Calculated properties

- cadmium(II) selenide (CdSe) (space group P63mc, hexagonal), Be replacing Cd at the I_2 fault, (0001) plane,, charge 0, relative to its site in the bulk: HSE06 on r2SCAN geometries (VASP) (remark: not checked against measurements) site energy at 0.4 Å from the fault center toward the cation face (cubic stacking) -0.008 eV, segregation energy E_seg (negative if favorable) in locally cubic stacking, 3.1 Å from the fault center on the anion-face side -0.014 eV
- (100) surface of Si0.5Ge0.5 with each dimer capped by OH at silicon and H at germanium, the groups alternating sides along the row, C atom (in C5H8O2; bonded to O and 2 C) of reacted acetylacetone (enol) (inserted into a surface Ge-Si bond), coverage 0.82 per nm²: r2SCAN on r2SCAN+rVV10 geometries (remark: one random arrangement of the alloy; other products may be lower; less sure, as electrons probably drifted into a level that the hole pulls down) atoms-in-molecules (AIM) charge on C with the core vacancy present and its charge counted -0.60 e, adsorbate's uptake of Bader electrons in response to core ionisation (overstates the charge transfer) 0.29
- CH3CHC(O)CHCHCHC* → CH3CHC(O)CCHCHC* + H* on Ir(111): r2SCAN+rVV10//rev-vdW-DF2 (remark: the same calculation in rev-vdW-DF2 missed its lab check) energy barrier for the surface reaction from the adsorbed initial state 0.90 eV
- vacancy-compensated Ca-doped Pca2₁ HfO2, Ca on 3.12% of cation sites and vacancies on 1.56% of O sites, (001) film at -3% biaxial strain, one quasi-random Hf31CaO63 cell: DFT-LDA (remark: not checked against measurements) lattice constant a 5.030 Å, b-axis length 4.831 Å, c lattice parameter 5.129 Å